DFT results

## amorphous SiO2 with 4.1 OH/nm², (1,3-cyclohexadiene)(p-cymene)ruthenium adsorbed on a full inhibitor layer of bis(dimethylamino)dimethylsilane (bound by SiMe2(NMe2)2 + H* → SiC4H12N* + C2H7N; 2.1 per nm²), less one molecule per cell,, 1.45 nm² cell, gas at 10 Pa
transition-state theory on rev-vdW-DF2//r²SCAN+rVV10 results
remark: not checked against measurements; one patch of a glass that a learned potential made; the reference layer relaxed to a lower form; the slab has a lower form; with estimated vibrations
log10 θ_mol,eq (fractional, non-reactive) at 250 °C: -7.7